Ge3C5 in P-43m, #215
functional: PW91
hole mass (harmonic mean over directions): 0.537 m_e

ZnSc2GeO6 in I4/m, #87
functional: DFT (PBEsol)
hole mass (harmonic mean over directions): 0.959 m_e

W2TeO9 in Cmmm, #65, [100]–[001] shear strain: +1.5%
functional: DFT-LDA
hole mass (harmonic mean over directions): 1.681 m_e

ordered SnS1.25Se0.75 in R3m, #160, ε_[1-100] = -1.5%, uniaxial
functional: DFT-LDA
remark: doubtful: the gap is so narrow that the bands may be inverted
hole mass (harmonic mean over directions): 0.652 m_e

ordered Hf0.75Zr0.25O2 in Pmm2, #25, biaxial ε_∥ = +3%, (010) plane
functional: r²SCAN+rVV10
remark: doubtful
hole mass (harmonic mean over directions): 1.315 m_e

Sn3SeO6 in P-1, -0.8% biaxial strain in the (001) plane
functional: DFT-LDA
remark: doubtful
hole mass (harmonic mean over directions): 2.206 m_e

AlB3N4 in P-6m2, #187
functional: rev-vdW-DF2
remark: doubtful
hole mass (harmonic mean over directions): 1.243 m_e

ordered Mg0.4Zn0.6O in R3m, #160
functional: DFT (PBE)
hole mass (harmonic mean over directions): 0.830 m_e